Simulation summary

Crystal; Symmetry; System; Functional; Result
La2Cu4Zn3Ga; P-4m2; -; HSE06; density of states within about 0.4 eV of the Fermi level 0.540 states/eV per atom
HfZr3TiN5; I4mm; O_N defect (next to 1 Hf, 1 Ti and 4 Zr), 4% O; r2SCAN; density of states within about 0.4 eV of the Fermi level 0.362 states/eV per atom
Zr3CAs; Cmcm; P substituting for As, 1 in 6; LDA; density of states within about 0.4 eV of the Fermi level 0.456 states/eV per atom
Ta3NbCo12; P-6m2; neutral V_Ta defect (site 1 of 2), 48-atom cell; OFR2; "density of states within about 0.4 eV of the Fermi level 0.936 states/eV per atom; spin polarisation near the Fermi level -43.60 %; net spin moment of the cell 27.01 μB; largest spin moment on one atom 1.289 μB"